Simulation summary

Task: estimate the DFT (r2SCAN) result for an O atom (bonded to 1 In, 1 Ga and 1 Zn; 3.11 Å from the defect) at interstitial H (charge -1; as H on metal; nearest metals Ga at 1.6 Å, Ga at 2.0 Å, In at 2.6 Å, Zn at 3.5 Å and Zn at 3.5 Å) in a-InGaZnO4 obtained at a quenching rate of 270 K ps⁻¹ (remark: such values missed their lab check; a learned potential made the glass; usually not the lowest form at this charge).
Answer: quadrupole coupling C_Q of ¹⁷O 4.65 MHz and field-gradient asymmetry η 0.56

Task: estimate the HSE06 on r²SCAN geometries result for an O atom (bonded to 3 In and 1 Ga at 1.91 to 2.36 Å) in amorphous In-Ga-Zn oxide (In:Ga:Zn = 2:1:1) (defect-free, quenched sample 3) (remark: such values missed their lab check; a learned potential made the glass).
Answer: quadrupole coupling C_Q of ¹⁷O 3.29 MHz